Computed values

formula, symmetry, system, experiment, method, remark, result
SrCdSSe, "R3m, rhombohedral", -, -, r²SCAN, -, computed lowest direct band-gap energy E_dir 2.328 eV
Sn2HfF8, "C2/m, monoclinic", "biaxial ε_∥ = -0.75%, (001) plane", -, GW (G0W0@HSE06), -, computed lowest direct band-gap energy E_dir 6.933 eV
Tl2BaPb2Te4, "C2/m, monoclinic", -, -, HSEsol, -, computed lowest direct band-gap energy E_dir 1.140 eV
SiCl4, "I-43m, cubic", -, -, GW (G0W0@HSE06), -, computed lowest direct band-gap energy E_dir 10.22 eV
YSeF, "C2/m, monoclinic", -, -, r²SCAN, -, computed lowest direct band-gap energy E_dir 2.821 eV
Li7TaO6, "R3, rhombohedral", sheared by +1.5% between the [11-20] and [1-100] axes, -, HSE, -, computed lowest direct band-gap energy E_dir 6.366 eV; harmonic mean of the directional hole effective masses 1.147 m0; energy difference ΔE with respect to the unstrained lattice 0.365 meV per atom; shear stress τ 0.849 GPa
Zn3S2Se, "P6_3mc, hexagonal", external pressure of 2 GPa, -, evGW@r2SCAN, -, computed lowest direct band-gap energy E_dir 3.480 eV; median optical transition energy E_med 7.927 eV
Hg3BeTe4, "R3m, rhombohedral", -, -, r²SCAN, doubtful: the gap is so narrow that the bands may be crossed or inverted, computed lowest direct band-gap energy E_dir 0.026 eV
Sr2BiSbO4BrCl, "Pm, monoclinic", external pressure of 8 GPa, -, HSE, -, computed lowest direct band-gap energy E_dir 4.785 eV
In6AlSb7, "R3m, rhombohedral", -, -, GW (G0W0@r2SCAN), -, computed lowest direct band-gap energy E_dir 0.502 eV
In3Al3As4P2, "Cm, monoclinic", external pressure of 0.5 GPa, -, GW (G0W0@r2SCAN), -, computed lowest direct band-gap energy E_dir 1.794 eV
scheelite-type YVO4, "I4_1/a, tetragonal", -, YVO4 (I41/amd): band gap = 3.7 eV (host lattice of activated phosphor), DFT-LDA, -, computed lowest direct band-gap energy E_dir 2.800 eV
MgZn4STe4, "I-4m2, tetragonal", -, -, HSE, -, computed lowest direct band-gap energy E_dir 2.222 eV
RaNiCl6, "R-3m, rhombohedral", lattice fixed to that of RaPdCl6, -, HSE, -, computed lowest direct band-gap energy E_dir 1.450 eV
Cs2NaCoC6N6, "Fm-3m, cubic", -, -, HSE, -, computed lowest direct band-gap energy E_dir 6.866 eV; harmonic mean of the directional hole effective masses 4.862 m0
SrSb4O6Br2, "I4/mmm, tetragonal", -, -, r2SCAN+D3(BJ), -, computed lowest direct band-gap energy E_dir 0.951 eV
Cs2Ca2PAs, "P4mm, tetragonal", -, -, B1WC, -, computed lowest direct band-gap energy E_dir 2.693 eV
N3Cl, "Cmc2_1, orthorhombic", external pressure of 2 GPa, -, DD-r2SCANH, -, computed lowest direct band-gap energy E_dir 5.262 eV
In2PAs, P-4m2, -, -, GLLB-SC, -, computed lowest direct band-gap energy E_dir 0.583 eV
Cu4ZnCdGe2S2Se6, "Cm, monoclinic", external pressure of 3 GPa, -, CAM-B3LYP, -, computed lowest direct band-gap energy E_dir 3.849 eV
SrAl2P2, "P6_3/mmc, hexagonal", -, -, MGGAC, -, computed lowest direct band-gap energy E_dir 2.157 eV
In4AlP4As, "R3m, rhombohedral", "biaxial ε_∥ = +2%, (11-20) plane", -, mBEEF, -, computed lowest direct band-gap energy E_dir 0.687 eV
In2AlGaSe6, "R3m, rhombohedral", +1.5% [11-20] uniaxial strain, -, HSE06+D3(BJ), -, computed lowest direct band-gap energy E_dir 1.378 eV
K4Na2PBi, "P-6m2, hexagonal", -, -, HSE, -, computed lowest direct band-gap energy E_dir 0.466 eV; harmonic mean of the directional hole effective masses 0.362 m0